Computed values

CCoO₃ (R-3c), +3% strain applied along the [0001] axis by HSE → calculated smallest direct gap 4.842 eV, maximum spin magnetic moment on a single atom 2.751 μ_B
ordered SnGe₀.₅Si₁.₅N₄ (Pm), +2.4% strain applied along the [001] axis by SevenNet-0 (machine-learned potential) → volume per atom 12.9 Å³ per atom
FeGaO₄Zn (Imma) by PBE+U → maximum spin magnetic moment on a single atom 4.300 μ_B
Li2NiTiS4 (P2/m) by GGA-PBE → near-Fermi-level density of states (DOS, window half-width ≈ 0.2 eV) 0.516 states/eV per atom, spin polarization near the Fermi level -22.59 %, maximum spin magnetic moment on a single atom 0.356 μ_B
ordered Sr₀.₅Ca₀.₅Hg₂Bi₂ (P2/m) by GGA-PBEsol → avg. 1NN shell distance (Hg site) 3.224 Å
ordered CdIn₀.₅Al₁.₅O₄ (Cm) by GGA-PBEsol → cell length a 18.00 Å, b 3.201 Å, c-axis length 5.587 Å, crystal density 5.695 g/cm³, mean nearest-neighbor separation 1.948 Å, β (conventional cell) 96.47 °
ordered Hf₀.₇₅Ti₀.₂₅N (Pmm2), -1.5% strain applied along the [001] axis by PET-OMat-S (machine-learned potential) → total energy per atom referenced to zero strain 3.407 meV atom⁻¹, σ_uniaxial (tensile > 0) -6.348 GPa
BiNa₆Sb (P-6m2) by PET-MAD-S 1.6 (machine-learned potential) → bulk modulus K 20 GPa